First-principles data

When diffusion of the Al vacancy along the coincidence interface of IrAl(110) with O-terminated α-quartz SiO2(0001) (commensurate 10:6 interface supercell, rotated 0°, SiO2 strained 1.4%/-0.6%) is calculated with GGA-PBEsol (remark: the same calculation in r2SCAN missed its lab check; an idealized interface), the point-defect segregation energy from bulk IrAl (negative if exothermic) is 1.51 eV.

When transport of a substitutional W atom with an accompanying vacancy on the Al sublattice along the Σ3 (112)[1-10] symmetric tilt grain boundary of CsCl-prototype IrAl is calculated with GGA-PBEsol (remark: not checked against measurements; may depend on the cell's width; not relaxed in its magnetic state), the point-defect segregation energy from bulk IrAl (negative if exothermic) is -0.77 eV.